Simulation summary

PET-MAD run on tetragonal BeCu3(102) in P4/mmm finished: adsorption energy of intact H2O from a machine-learned potential, with geometries optimized by the same potential = -0.52 eV
band alignment in G0W0 (on r2SCAN's bands) run on orthorhombic strontium pyrotantalate(010) in Cmcm, atoms: as cut finished: quasiparticle ionisation energy (IE) from G_0W_0 = 5.50 eV, electron affinity from one-shot GW = 0.45 eV
r2SCAN+rVV10 run on monoclinic Zn2Si2AsP3 in C2 finished: crystal density = 3.81 g cm⁻³, energy relative to competing phases = 4 meV per atom, atomization energy per atom = 3.70 eV atom⁻¹
r2SCAN+rVV10 run on ZnSnSb2 in I-42d finished: crystal density = 5.72 g cm⁻³, energy relative to competing phases = -41 meV per atom, atomization energy per atom = 2.77 eV atom⁻¹; vs observed: density = 5.752 g/cm³ (chalcopyrite, X-ray)
DFT (r2SCAN) run on Zr2Co3Ge4 in Cmce, (001) surface finished: surface energy γ = 1.70 J/m2
r2SCANh run on tetragonal Au7Sr20SbO32 in I-42m finished: calculated bandgap energy = 0.98 eV
DFT (PBEsol) run on tetragonal Pb2Pt(211) in I4/mcm finished: work function = 4.05 eV
DFT (r2SCAN) run on cubic AlNd3C(100) in Pm-3m finished: surface energy γ = 0.91 J/m2